Simulation summary

| crystal | symmetry | system | functional | calculated band gap [eV] |
|---|---|---|---|---|
| rhombohedral AgBrCs₂ | R3m | at the lattice parameters of Cs₂AgCl | HSE06 | 1.8 |